Simulation summary

Si6 V2 Zr1 [C222]
functional: PW91
density of states within about 0.4 eV of the Fermi level: 0.357 states/eV per atom